First-principles data

Within r2SCAN, NbPdSi (Pnma) is found to have a net spin moment of 0.00 μB/atom.